DFT results

With AFQMC, we obtain for LiAuS in Cmme a cohesion energy of 3.524 eV per atom.